SrAs2 (space group #11); DFT-PBEsol; mean distance from the Sr site to its 9 nearest neighbours: 3.214 Å